Simulation summary

SF4 on the 2×1 reconstructed Si(100) surface terminated by one Cl per dimer atom, coverage 0.85 per nm², intact | r²SCAN+rVV10 (remark: at best metastable, as a reacted form is lower in r2SCAN+rVV10) | closest nonbonded contact between adsorbate S and surface Cl 3.68 angstrom | maximum change in S–F bond length upon adsorption 0.106 angstrom